Calculated properties

DFT-r2SCAN predicts that the (N(As)–H(i)) defect complex in zinc blende gallium arsenide (charge 0, C3v symmetry, local vibrational mode: the 4th highest of 4) has a kinetic energy distribution (KED) fraction for the N atom in the defect of 0.83, a kinetic energy distribution (KED) fraction for the H atom in the defect of 0.06, a maximum kinetic energy distribution (KED) fraction among the 3 gallium atoms 2.05 Å from the defect's nitrogen of 0.03, a kinetic energy fraction of the mode localized on the 2nd largest contributor of the 3 Ga neighbors at 2.05 Å from the defect N of 0.03, a 3rd highest kinetic energy distribution (KED) fraction among the 3 gallium atoms 2.05 Å from the defect's nitrogen of 0.03 and an angle of the mode eigenvector to a ⟨111⟩ axis at the defect's nitrogen atom of 0 degrees.